Computed values

## rhombohedral CaHfN2 [R-3m], (10-14)-oriented surface, against: water
band alignment (HSE06, as a correction to r2SCAN) results
HER driving force of conduction-band electrons at pH 7 from HSE06: 1.67 eV
HSE06 driving force for water oxidation at pH 7: -1.44 eV
lower of the HSE06 driving forces for hydrogen and oxygen evolution at pH 7: -1.44 eV

## ilmenite-type sodium metabismuthate, (0001)-oriented surface, against: water
band alignment (HSE06, as a correction to r2SCAN+rVV10) results
HER driving force of conduction-band electrons at pH 7 from HSE06: -0.15 eV
HSE06 driving force for water oxidation at pH 7: 1.61 eV
lower of the HSE06 driving forces for hydrogen and oxygen evolution at pH 7: -0.15 eV